First-principles data

Q: What does DFT (LDA) give for MgZnAl (P-62m)?
A: The D(E) averaged from about 0.2 eV below to about 0.2 eV above E_F is 0.345 states/eV per atom.

Q: What does DFT-PBEsol give for CuAg4NCl2 (Immm, #71)?
A: The D(E) averaged from about 0.2 eV below to about 0.2 eV above E_F is 0.144 states/eV per atom.

Task: estimate the Stillinger-Weber (force field) result for ZnHg4Se4Te (Imm2, #44).
Answer: bulk elastic modulus 53 GPa

Task: estimate the DFT-PBEsol result for the Pd-Ag-Ga compound Pd2AgGa2 (P-3m1, #164).
Answer: ΔE_f -0.36 eV atom⁻¹